Computed values

B3LYP-D4/C-PCM run on the intermediate in the aqueous cleavage of the Sn-O bond of Sn(CH3)(OH)2-OSn(OH)2CH3 (a cluster model of a tin-oxo resist) by acetic acid, 3 further explicit waters, etchant at 1 mol/L, a path on which the metal first binds the new group; at this point: with the bond whole and a new group other than water on the metal finished: Sn-O distance (bond to the leaving group) = 2.232 Å
B3LYP-D4/C-PCM run on second saddle point along the reaction coordinate for Sn–O cleavage by HF2⁻ in water (SnO2 modeled as a Sn(OH)3-OSn(OH)3 cluster), 3 further explicit waters, etchant at 1 mol/L, a path on which the metal first binds the new group; at this point: Sn-F forms and H transfer finished: Sn-O distance (bond to the leaving group) = 2.141 Å, magnitude of the imaginary frequency = 72 cm-1, Sn-F distance (forming bond) = 2.866 Å, angle between the forming bond and the bond to the leaving group = 87 degrees
B3LYP-D4/C-PCM run on 2nd TS of Sn-O scission in SnO2 wet etching (etchant NH3, water solvent, cluster model Sn(OH)3-OSn(OH)3), 3 further explicit waters, etchant at 1 mol/L, a path on which the metal first binds the new group; at this point: Sn-O breaks finished: Sn-O distance (bond to the leaving group) = 3.181 Å, magnitude of the imaginary frequency = 47 cm-1
B3LYP-D4/C-PCM run on intermediate in the aqueous cleavage of the Sn-O bond of Sn(OH)3-OSn(OH)2CH3 (a cluster model of a tin-oxo resist) by HF2⁻, 3 further explicit waters, etchant at 1 mol/L, a path on which the metal first binds the new group; at this point: with the bond whole and a new group other than water on the metal finished: Sn-O distance (bond to the leaving group) = 2.187 Å, Sn-F distance (new bond) = 2.026 Å, angle between the new bond and the bond to the leaving group = 175 degrees
B3LYP-D4/C-PCM run on second transition state in the aqueous cleavage of the Sn-O bond of Sn(OH)3-OIn(OH)2(H2O) (a cluster model of an oxide of In, Ga, Zn or Sn, such as IGZO or ITO) by HF with H3O⁺, 3 further explicit waters, etchant at 1 mol/L, its parts already together, a path on which the metal first binds the new group; at this point: Sn-O breaks finished: Sn-O distance (bond to the leaving group) = 3.135 Å, magnitude of the imaginary frequency = 86 cm-1
B3LYP-D4/C-PCM run on second transition state in the aqueous cleavage of the Sn-O bond of Sn(OH)3-OSi(OH)3 (a cluster model of a silicate of Sn) by HF, 3 further explicit waters, etchant at 1 mol/L, a path on which the metal first binds the new group; at this point: Sn-O breaks finished: Sn-O distance (bond to the leaving group) = 3.241 Å, magnitude of the imaginary frequency = 51 cm-1
B3LYP-D4/C-PCM run on first intermediate in the aqueous cleavage of the Sn-O bond of Sn(OH)3-OZn(OH)(H2O)2 (a cluster model of an oxide of In, Ga, Zn or Sn, such as IGZO or ITO) by HF with H3O⁺, 3 further explicit waters, etchant at 1 mol/L, its parts already together, a path on which the metal first binds the new group; at this point: with the bond whole and a new group other than water on the metal finished: Sn-O distance (bond to the leaving group) = 2.120 Å, Sn-F distance (new bond) = 2.016 Å, angle between the new bond and the bond to the leaving group = 170 degrees